Computed values

| compound | space group | method | formation energy per atom [eV per atom] |
|---|---|---|---|
| Na<sub>3</sub>WO<sub>4</sub>Cl | P4/nmm | DFT-PBEsol | -2.1 |